{"formula": "Li4Ba", "sg": "P63/mmc", "xc": "r2SCAN meta-GGA", "plasma frequency [eV]": 2.70, "rms Fermi velocity [×10⁵ m/s]": 3.84, "resistivity times mean free path [×10⁻¹⁶ Ω m²]": 28.2, "lowest plasma frequency [eV]": 2.41, "highest plasma frequency [eV]": 3.21, "resistivity times mean free path along best axis [×10⁻¹⁶ Ω m²]": 23.0}
{"formula": "Rb2Cu(O2)Cl4", "sg": "I4/mmm", "xc": "r²SCAN+rVV10", "volume [Å³ per atom]": 25.6}
{"formula": "TiCo2Zn", "sg": "P4/mmm", "xc": "r2SCAN meta-GGA", "states at the Fermi level [per eV per atom]": 0.27}
{"formula": "BaTa(PO4)2", "sg": "C2/m", "xc": "r2SCAN meta-GGA", "field gradient Vzz (Ba) [×10²¹ V/m²]": -10.5, "field gradient's asymmetry (Ba)": 0.08, "quadrupole coupling size (Ba) [MHz]": 60.0, "highest NQR line (Ba) [MHz]": 30.0, "field gradient Vzz (Ta) [×10²¹ V/m²]": -19.0, "field gradient's asymmetry (Ta)": 0.10}